(Mg, Nb)-codoped w-GaN with Mg on 8.33% and Nb on 4.17% of cation sites, zero external stress, single Ga₄₂Mg₄Nb₂N₄₈ SQS cell, concerted ferroelectric switching via layered hexagonal geometry / r²SCAN+rVV10 / cell volume per cation at the saddle point: 22.45 Å³ / transition-state c/a ratio: 1.400 / computed energy gap (at the transition state): 1.85 eV
Pca2₁ ZrO₂ with 12.5% Yb on cation sites, compensated by vacancies on 3.12% of O sites, fully relaxed, single Zr₂₈Yb₄O₆₂ SQS / r²SCAN+rVV10 / V per cation: 34.36 Å³ / mean polar displacement of the anions from their fluorite sites: 0.221 angstrom
Ge-alloyed polar Pca2₁ Hf₀.₅Zr₀.₅O₂ with Ge on 6.25% of cation sites, (001) epitaxial film, biaxial strain of -2%, alloy modelled by one Hf₁₅Zr₁₅Ge₂O₆₄ SQS, spatially uniform switching where the spacer layers turn polar and the polar layers turn into spacers / r²SCAN+rVV10 / cell volume per cation at the saddle point: 32.48 Å³ / computed energy gap (at the transition state): 4.52 eV
polar orthorhombic (Pca21) HfO2 with Mg on 3.12% of the cation sites and compensating vacancies on 1.56% of the O sites, (001) film at -3% biaxial strain, one quasi-random Hf31MgO63 cell, uniform polarization reversal with the polar and spacer layers swapping roles / r²SCAN+rVV10 / cell volume per cation at the saddle point: 31.72 Å³ / computed energy gap (at the transition state): 4.49 eV